Calculated properties

DFT (r2SCAN) run on SrLi2SiO4 (01-14) in P3121 finished: surface energy γ = 1.1 J/m^2
DFT (r2SCAN) run on BiLa2O2 (311) in Cmce finished: surface energy γ = 0.8 J/m^2
DFT (r2SCAN) run on Ni2W3N (100) in P4132, nonmagnetic calculation finished: surface energy γ = 3.0 J/m^2
DFT (r2SCAN) run on Sn23Sr7Sb2O32 (110) in P1 finished: surface energy γ = 0.4 J/m^2
DFT (r2SCAN) run on Mo7Al5N14 (101) in Cmcm finished: surface energy γ = 2.6 J/m^2
DFT (r2SCAN) run on GeS2 (100) in I-42d finished: surface energy γ = 0.1 J/m^2
r²SCAN+rVV10 run on CuAgSrGeS4 (100) in I-4 finished: surface energy γ = 0.5 J/m^2
DFT (r2SCAN) run on AlOsRu6Zr6 (07-72) in R-3 finished: surface energy γ = 2.6 J/m^2
DFT (r2SCAN) run on Ti2LuN2 (011) in Immm finished: surface energy γ = 2.2 J/m^2
r²SCAN+rVV10 run on WRe16OsAs42 in Cm, (100) surface finished: surface energy γ = 1.1 J/m^2
r²SCAN+rVV10 run on Si2BC2P (010) in Cmc21 finished: surface energy γ = 2.5 J/m^2
DFT (r2SCAN) run on Ga3O7P (10-11) in R3m (remark: may be polar) finished: surface energy γ = 1.6 J/m^2
r²SCAN+rVV10 run on Bi2PtBa5K (001) in Immm finished: surface energy γ = 0.4 J/m^2
r²SCAN+rVV10 run on Fe2Ga2S5 in P63/mmc, (0001) surface finished: surface energy γ = 0.1 J/m^2
DFT (r2SCAN) run on ReScC2 (01-12) in R3m finished: surface energy γ = 2.8 J/m^2
DFT (r2SCAN) run on AlNdO3 (12-32) in R-3c finished: surface energy γ = 1.7 J/m^2
DFT (r2SCAN) run on PtCu6O8 (011) in Immm finished: surface energy γ = 1.0 J/m^2
DFT (r2SCAN) run on NbBiBa2O6 (0001) in R-3 finished: surface energy γ = 0.6 J/m^2
r²SCAN+rVV10 run on In4ZnCdSe4S4 (101) in P-4 (remark: may be polar) finished: surface energy γ = 0.6 J/m^2
DFT (r2SCAN) run on BeOsSi (211) in I4mm (remark: may be polar) finished: surface energy γ = 2.6 J/m^2
DFT (r2SCAN) run on Ta2ZnN4 (100) in Fd-3m finished: surface energy γ = 1.5 J/m^2
DFT (r2SCAN) run on Ga3CaSi (213) in I4mm finished: surface energy γ = 0.7 J/m^2
DFT (r2SCAN) run on Al2MgLi (213) in I4/mmm finished: surface energy γ = 0.8 J/m^2
DFT (r2SCAN) run on wurtzite AlAs (10-13) finished: surface energy γ = 1.0 J/m^2
r²SCAN+rVV10 run on CdAgTlTe2 (302) in Pnma (remark: perhaps lowered by a distortion) finished: surface energy γ = 0.4 J/m^2
DFT (r2SCAN) run on Mo3N in Amm2, (011) surface finished: surface energy γ = 2.8 J/m^2
DFT (r2SCAN) run on thiospinel Zr2CuS4 (111) finished: surface energy γ = 0.8 J/m^2
DFT (r2SCAN) run on ThSc2CsAsTe3 (0001) in R3m finished: surface energy γ = 0.4 J/m^2
r²SCAN+rVV10 run on CNS2F5 (010) in P-1 finished: surface energy γ = 0.1 J/m^2
DFT (r2SCAN) run on BaO in I41md, (103) surface finished: surface energy γ = 0.7 J/m^2
DFT (r2SCAN) run on Ga28As6P21N (10-10) in R3 (remark: may be polar) finished: surface energy γ = 1.1 J/m^2
DFT (r2SCAN) run on Ta4CN3 (10-11) in P63/mmc finished: surface energy γ = 3.0 J/m^2